Computed values

* interstitial C near the interface of SiO2 on the polar faces of 4H-SiC (model 3), 5.4 Å into the 4H-SiC from interface 2, the C face, (000-1), of 4H-SiC against SiO2, bonded to 1 C + 2 Si at charge +2, bonded to 4 Si at charge -2: HISS (remark: one site in one model; the defect moves or rebonds away from this site; its depth differs with its charge; the same calculation in HSE06 missed its lab check) (-1/-2) charge transition level above the VBM of 4H-SiC 3.39 eV